DFT results

Crystal, Case, Theory, Remark, Reaction energy of the ligand uptake step [eV]
non-crystalline HfF4, "reaction HfCl3* + F* + SiCl4(g) → HfCl4* + SiFCl3(g) at a top Hf atom (originally bonded to 6 F), surface area of 1.39 nm² per cell", rev-vdW-DF2//r2SCAN+rVV10, not checked against measurements; a state may be metastable; one site of one small amorphous model, 0.25
"fluorinated α-Al2O3(0001), θ(F) = 15.3 nm⁻²", "reaction Al* + F* + iPrOH(g) → Al(OiPr)* + HF(g) at a top Al atom (originally bonded to 3 O and 3 F), surface area of 1.37 nm² per cell", ωB97M-V//r2SCAN+rVV10, not checked against measurements, 0.15
ZnF2 surface with (110) orientation, "reaction Zn* + F* + Sn(acac)2(g) → Zn(acac)* + SnF(acac)(g) at a top Zn atom (originally bonded to 5 F), surface area of 1.65 nm² per cell", ωB97M-V//r2SCAN+rVV10, not checked against measurements, -0.63
clean CoO(100) slab, "reaction Co* + Hhfac(g) → Co(hfac)* + H* (on O) at a top Co atom (originally bonded to 5 O), surface area of 1.42 nm² per cell", RPBE//r2SCAN+rVV10, not checked against measurements, -0.10
bare amorphous HfO2, "reaction Hf(Me2amd)2* + H(Me2amd)(g) → Hf(Me2amd)3* + H* (on O) (Me2amd = N,N'-dimethylacetamidinate) at a top Hf atom (originally bonded to 5 O), 1.19 nm² cell", r2SCAN+rVV10, not checked against measurements; a state may be metastable; crowded by its periodic images; one patch of a glass that a learned potential made; the last uptake includes an O atom's return to its site, -1.03
"alpha-AlF3 (01-12), 5-fold coordinated site", "reaction Al(acac)* + F* + Hacac(g) → Al(acac)2* + HF(g) at a top Al atom (originally bonded to 5 F), surface area of 1.92 nm² per cell", HSE06-D3(BJ)//r2SCAN+rVV10, not checked against measurements; a state may be metastable, 0.48
fluorine-passivated wurtzite ZnO(10-10) with 11.9 fluorine atoms per nm², "reaction Zn* + CO(g) → Zn(CO)* at a top Zn atom (originally bonded to 4 F and 1 O), surface area of 1.34 nm² per cell", rev-vdW-DF2//r2SCAN+rVV10, "not checked against measurements; the surface is metastable, as it has a lower form", -0.22
(100) face of β-ZrF4, "reaction Zr(HCOO)* + F* + HCOOH(g) → Zr(HCOO)2* + HF(g) at a top Zr atom (originally bonded to 6 F), surface area of 1.54 nm² per cell", ωB97M-V//r2SCAN+rVV10, not checked against measurements, -0.10
LaF3(0001), "reaction LaBr2* + F* + SiBr4(g) → LaBr3* + SiFBr3(g) at a top La atom (originally bonded to 9 F), 1.33 nm² cell", RPBE//r2SCAN+rVV10, not checked against measurements, -0.30
bare rutile SnO2(110), "reaction Sn(tfac)* + Htfac(g) → Sn(tfac)2* + H* (on O) (tfac = trifluoroacetylacetonate) at a top Sn atom (originally bonded to 5 O), 1.29 nm² cell", rev-vdW-DF2//r2SCAN+rVV10, not checked against measurements; a state may be metastable; crowded by its periodic images; sensitive to the slab's thickness, 0.00
amorphous GaF3, "reaction GaCl2* + F* + SiCl4(g) → GaCl3* + SiFCl3(g) at a top Ga atom (originally bonded to 5 F), 1.39 nm² cell", HSE06-D3(BJ)//r2SCAN+rVV10, not checked against measurements; a state may be metastable; one site of one small amorphous model, -0.43
fluorinated m-ZrO2(-111) with 18.0 F/nm², "reaction ZrH2* + F* + SiH4(g) → ZrH3* + SiH3F(g) at a top Zr atom (originally bonded to already come out onto the surface, 6.4 Å from its site, and has 6 F), 1.33 nm² supercell with the surface rebuilt", rev-vdW-DF2//r2SCAN+rVV10, "not checked against measurements; includes a rearrangement of the surface; the surface has many rebuilt forms, and lower ones may exist; the surface is metastable, as it has a lower form", 0.52
"fluorinated anatase TiO2(101), with 10.3 F per nm²", "reaction TiCl2* + F* + HCl(g) → TiCl3* + HF(g) at a top Ti atom (originally bonded to 4 O and 2 F), 1.16 nm² cell", RPBE//r2SCAN+rVV10, not checked against measurements; a state may be metastable, 0.92
β-ZrF4(-111), "reaction Zr* + pyridine(g) → Zr(py)* (py = pyridine) at a top Zr atom (originally bonded to 6 F), 1.80 nm² cell", rev-vdW-DF2//r2SCAN+rVV10, not checked against measurements; a state may be metastable, -1.12
CoCl2 surface with (10-14) orientation, "reaction CoI* + Cl* + HI(g) → CoI2* + HCl(g) at a top Co atom (originally bonded to 5 Cl), surface area of 1.49 nm² per cell", ωB97M-V//r2SCAN+rVV10, not checked against measurements, -0.09
NiF2(110), "reaction Ni* + F* + Al(CH3)3(g) → Ni(CH3)* + AlF(CH3)2(g) at a top Ni atom (originally bonded to 5 F), 1.20 nm² cell", RPBE//r2SCAN+rVV10, not checked against measurements, -0.06
fluorinated m-ZrO2(-111) with 18.0 F/nm², "reaction Zr* + F* + H2(g) → ZrH* + HF(g) at a top Zr atom (originally bonded to already come out onto the surface, 6.4 Å from its site, and has 6 F), 1.33 nm² supercell with the surface rebuilt", rev-vdW-DF2//r2SCAN+rVV10, "not checked against measurements; includes a rearrangement of the surface; the surface has many rebuilt forms, and lower ones may exist; the surface is metastable, as it has a lower form", 2.30
InF3 surface with (01-12) orientation, "reaction InCl* + F* + HCl(g) → InCl2* + HF(g) at a top In atom (originally bonded to 6 F), surface area of 1.17 nm² per cell", HSE06-D3(BJ)//r2SCAN+rVV10, not checked against measurements; a state may be metastable, -0.09
"β-Ga2O3 (010), clean surface", "reaction Ga* + CF3COOH(g) → Ga(CF3COO)* + H* (on O) at a top Ga atom (originally bonded to 3 O), surface area of 1.37 nm² per cell", HSE06-D3(BJ)//r2SCAN+rVV10, "not checked against measurements; the surface is metastable, as it has a lower form", -3.41